1. amorphous Ga-Zn oxide (Ga:Zn = 1:1), Zn atom (neighbours O at 1.92, 2.06 and 2.19 Å; H at 1.65 Å; nearest metal Ga at 2.68 Å; 1.65 Å from the defect) at an O vacancy with one H 2.8 Å away (charge -1; as H on metal; the missing O was bonded to 2 Ga and 1 Zn; the metals nearest to the vacant site are Ga at 1.5 Å, Zn at 1.9 Å, Ga at 2.1 Å, Zn at 3.3 Å and Ga at 3.4 Å): r2SCAN ΔSCF (remark: not checked against measurements; a learned potential made the glass; metals trap two of the electrons; without the cell's charged background, about 0.2 eV higher per unit of positive charge) ΔBE(Zn 2p) relative to the Zn mean in the defect-free film 0.34 eV
2. zinc-blende ZnS, Ag–vacancy complex (Ag_Zn–V_Zn), charge -1, atom: Zn with 3 S at 2.25 to 2.28 Å, 4.2 Å from the defect: HSE06 ΔSCF on r2SCAN geometries (remark: such values missed their lab check, which had only other elements) ΔE_B(Zn 2p) relative to the perfect crystal 0.48 eV